Calculations on RaCr2Bi2 (space group I4/mmm) with PBEsol yield a V/N of 28.1 Å3/atom.

With PET-OMat-S (machine-learned potential), we obtain for Ca6Pt2Au (space group P-31m) an elastic stiffness constant C44 of 15.49 GPa, a Poisson's ratio (Voigt–Reuss–Hill average) of 0.308, a longitudinal sound velocity vl (polycrystalline) of 2.948 km/s, a polycrystalline shear wave velocity of 1.552 km/s and an elastic Debye temperature θD of 161.3 K.